| formula | case | functional | lowest unoccupied level of the slab (after the step, with any gaseous product gone, relative to vacuum) [eV] |
|---|---|---|---|
| (101)-oriented alpha-cristobalite SiO2 with a silanol number of 4.9 OH/nm2 (all single silanols) | reaction O-BH2* + H2O → O-BH(OH)* + H2 (co-reactant's ligand exchange; following O-H* + BH3 → O-BH2* + H2; the grafted B is bonded to one O of the surface), in-plane supercell area of 1.63 nm² | HSE06-D3(BJ)//r2SCAN+rVV10 | -1.02 |